Computed values

1. Y3Pt3Ga8 (space group C2/m): r²SCAN average Bader charge of Y 1.71 e, average Bader charge of Pt -1.60 e, average Bader charge of Ga -0.04 e
2. BiZnSr₂Sb (space group No. 36): r²SCAN+rVV10 average Bader charge of Sr 1.39 e, average Bader charge of Zn 0.13 e, average Bader charge of Bi -1.44 e, average Bader charge of Sb -1.47 e
3. InNbTaC (space group No. 187): r²SCAN average Bader charge of Ta 1.29 e, average Bader charge of Nb 1.19 e, average Bader charge of In -0.52 e, average Bader charge of C -1.96 e
4. Cr₅GaSe₈ (space group No. 12): r²SCAN average Bader charge of Ga 0.65 e, average Bader charge of Cr 1.25 e, average Bader charge of Se -0.86 e
5. Ga₂Sr₅P₆ (space group No. 55): r²SCAN+rVV10 average Bader charge of Sr 1.42 e, average Bader charge of Ga 0.65 e, average Bader charge of P -1.40 e
6. Sn₂CoMg₂ (space group No. 11): r²SCAN average Bader charge of Mg 1.51 e, average Bader charge of Co -0.98 e, average Bader charge of Sn -1.02 e
7. AlPS₄ (space group No. 23): r²SCAN+rVV10 average Bader charge of Al 2.36 e, average Bader charge of P 1.48 e, average Bader charge of S -0.96 e
8. SnLa₂Te (space group No. 166): r²SCAN+rVV10 average Bader charge of La 1.53 e, average Bader charge of Sn -1.74 e, average Bader charge of Te -1.33 e
9. Pt₄CaGe₂ (space group No. 136): r²SCAN average Bader charge of Ca 1.45 e, average Bader charge of Pt -0.61 e, average Bader charge of Ge 0.50 e
10. MgAcIO₆ (space group No. 149): r²SCAN average Bader charge of Mg 1.76 e, average Bader charge of Ac 2.44 e, average Bader charge of I 3.67 e, average Bader charge of O -1.31 e
11. ZrZn₂F₈ (space group No. 12): r²SCAN average Bader charge of Zn 1.55 e, average Bader charge of Zr 2.90 e, average Bader charge of F -0.75 e
12. Rh₄CoGe₂ (space group No. 166): r²SCAN average Bader charge of Co 0.47 e, average Bader charge of Rh -0.36 e, average Bader charge of Ge 0.48 e
13. ScTe2 (space group Cmcm): r²SCAN+rVV10 average Bader charge of Sc 1.68 e, average Bader charge of Te -0.84 e
14. SnTiHfC (space group No. 164): r²SCAN average Bader charge of Hf 1.60 e, average Bader charge of Ti 1.50 e, average Bader charge of Sn -0.92 e, average Bader charge of C -2.19 e
15. C₇H₁₀CoN₂O₁₁ (space group No. 2): r²SCAN+U+rVV10 average Bader charge of N 0.31 e, average Bader charge of H 0.54 e, average Bader charge of Co 1.49 e, average Bader charge of C 0.46 e, average Bader charge of O -0.98 e
16. Dy₅S₇ (space group No. 12): r²SCAN average Bader charge of Dy 1.91 e, average Bader charge of S -1.37 e
17. AlRuNiHf (space group No. 216): r²SCAN average Bader charge of Hf 1.58 e, average Bader charge of Ni -0.96 e, average Bader charge of Ru -2.16 e, average Bader charge of Al 1.54 e
18. Sc3Cu4Ge2Si2 (space group Immm): r²SCAN average Bader charge of Sc 1.57 e, average Bader charge of Cu -0.34 e, average Bader charge of Ge -1.16 e, average Bader charge of Si -0.52 e
19. W₃V₂Ta (space group No. 123): r²SCAN average Bader charge of Ta 0.64 e, average Bader charge of V 0.75 e, average Bader charge of W -0.72 e
20. Hf4Zr3 (space group P63/m): r²SCAN average Bader charge of Hf -0.21 e, average Bader charge of Zr 0.29 e
21. SnGa₅Y₃O₁₄ (space group No. 150): r²SCAN average Bader charge of Y 2.31 e, average Bader charge of Ga 1.93 e, average Bader charge of Sn 2.56 e, average Bader charge of O -1.37 e
22. In₂RhRu (space group No. 225): r²SCAN average Bader charge of Ru -0.59 e, average Bader charge of Rh -0.71 e, average Bader charge of In 0.65 e
23. Mg2Zr3Ag2 (space group Cmmm): r²SCAN average Bader charge of Mg 1.04 e, average Bader charge of Zr 0.41 e, average Bader charge of Ag -1.65 e
24. Pb3TeO4I2 (space group Amm2): r²SCAN average Bader charge of Pb 1.33 e, average Bader charge of Te 2.25 e, average Bader charge of I -0.63 e, average Bader charge of O -1.24 e
25. TlKTeCl₆ (space group No. 163): r²SCAN+rVV10 average Bader charge of K 0.87 e, average Bader charge of Tl 0.79 e, average Bader charge of Te 1.85 e, average Bader charge of Cl -0.59 e
26. MnWNb₁₄ (space group No. 123): r²SCAN average Bader charge of Nb 0.10 e, average Bader charge of W -0.98 e, average Bader charge of Mn -0.39 e
27. Zn₄Ag₃Mg₂ (space group No. 12): r²SCAN average Bader charge of Mg 1.57 e, average Bader charge of Ag -0.74 e, average Bader charge of Zn -0.23 e
28. Mo₄HfSc (space group No. 216): r²SCAN average Bader charge of Sc 1.53 e, average Bader charge of Hf 1.31 e, average Bader charge of Mo -0.71 e
29. Nb₆Rb₃SBr₁₇ (space group No. 15): r²SCAN+rVV10 average Bader charge of Rb 0.87 e, average Bader charge of Nb 1.50 e, average Bader charge of S -1.41 e, average Bader charge of Br -0.60 e
30. TiCo6Zn5 (space group P2/m): r²SCAN average Bader charge of Ti 1.34 e, average Bader charge of Co -0.25 e, average Bader charge of Zn 0.03 e
31. Mn₃GeC (space group No. 221): r²SCAN average Bader charge of Mn 0.81 e, average Bader charge of Ge -0.75 e, average Bader charge of C -1.68 e
32. Ni₂SrO₄ (space group No. 11): r²SCAN+U average Bader charge of Sr 1.62 e, average Bader charge of Ni 1.43 e, average Bader charge of O -1.12 e